* rhombohedral Sn<sub>2</sub>Mn<sub>3</sub>CuS<sub>8</sub> (R3m): r2SCAN meta-GGA sizes of spin moments (with spin-orbit coupling, Mn) 4.06 μB
* monoclinic NpSrRa<sub>2</sub>O<sub>6</sub> (P2<sub>1</sub>/c): r2SCAN meta-GGA sizes of spin moments (with spin-orbit coupling, Np) 0.95 μB
* rhombohedral HfSc<sub>2</sub>Y (R3m): r2SCAN meta-GGA sizes of spin moments (with spin-orbit coupling, Y) 0.25 μB
* TiNb4Te8 (P63/mmc): r2SCAN+rVV10 sizes of spin moments (with spin-orbit coupling, Ti) 0.85 μB